Simulation summary

1. L10 NiFe [P4/mmm], (110) surface, 5.2 Å film: DFT-PBEsol magnetic moment per atom 1.73 μB/atom
2. TaSi2C2Sn [P3m1], (11-20) surface, 9.3 Å film: DFT-PBE DOS within ~0.2 eV of EF 0.312 states/eV per atom
3. Al2GaP3 [No. 156], Si atom occupying a P lattice site (next to 1 Al and 3 Ga), 16.7% Si doping: DFT-PBE calculated energy gap between occupied and unoccupied states 0.000 eV
4. InAu7O4 [C2/m], neutral O interstitial, 36-atom cell, from the pure elements: DFT-PBE ΔEf -1.10 eV